DFT results

InLiO [P4/mmm], at 7.5 GPa by PET-MAD-S 1.6 (machine-learned potential) (remark: without LO-TO splitting) => highest zone-center phonon 390 cm-1
Cd2ZnTe3 [I-4m2], -2% uniaxial strain along [001] by PET-OMAD-S+D3(BJ) (machine-learned potential) (remark: without LO-TO splitting) => highest zone-center phonon 186 cm-1